1. KTcO3 [Pm-3m, No. 221]: DFT-r2SCAN maximum local moment m_max 0.70 Bohr magnetons, net magnetization 0.00 T, absolute DOS spin polarization at EF 0.00 %, ferromagnetic stabilization energy relative to the lowest competing magnetic order -33 meV per magnetic atom
2. SrCa3CdO5 [R3m, No. 160]: DFT-r2SCAN elastic shear modulus 65 GPa, Young's modulus of elasticity 165 GPa
3. NaW2N3 [P6_3/mmc, No. 194]: DFT-r2SCAN V/N 11 Å³/atom
4. CrB-type CaSi: DFT-r2SCAN average energy of a set of vacancies 1.43 eV
5. Ba2BiV3O11 [P2_1/c, No. 14]: DFT-HSE06 calculated min. direct gap 4.46 eV
6. monoclinic CoV2O6: r²SCAN+U bulk modulus B 60 GPa
7. NiPtO3 [P2_1/c, No. 14], (001)-oriented surface, on: cation: r²SCAN+U (remark: with the H2O split) cation-site H2O adsorption energy -1.83 eV, adsorption energy difference (H2O minus NH3) at a metal or metalloid cation site 0.45 eV
8. Ni3B [Pnma, No. 62], (011)-oriented surface, spin-restricted: r²SCAN+rVV10 E_surf 2.8 J/m2
9. BaMgC [P4/nmm]: DFT-r2SCAN bulk modulus B 23 GPa
10. SiNF [Pca2_1, No. 29]: DFT-r2SCAN total magnetic moment per atom 0.0 μB/atom
11. Ti23S25 [Pm, No. 6]: DFT-r2SCAN calculated band gap Eg 0.0 eV
12. Y3GeC [Pnma, No. 62], (001)-oriented surface: DFT-PBEsol E_surf 1.2 J/m2
13. PbMgTeO6 [P321, No. 150]: DFT-HSE06 calculated min. direct gap 2.72 eV
14. CoPt4 [I4/mmm, No. 139]: DFT-r2SCAN total magnetic moment per atom 0.7 μB/atom
15. Ti13Ir4Pd15N6 [Pm-3m, No. 221]: DFT-PBEsol formation energy from the elements -0.9 eV per atom
16. Ca8NbMo7O32 [P-4, No. 81]: r²SCAN+U V/N 13 Å³/atom